First-principles data

Calculations on a Se substitutional on N in w-AlN (q = +1, defect density 1×10²⁰ cm⁻³, without phonon-carrier scattering, orientational average) with r²SCAN + T-matrix and Boltzmann transport (remark: this method missed its lab check on dopants that give free carriers; the defect's scattering is probably a little low) yield a reduction of the lattice thermal conductivity at 300 K of 62 % and an added thermal resistivity at 300 K of 4.7 m K/kW.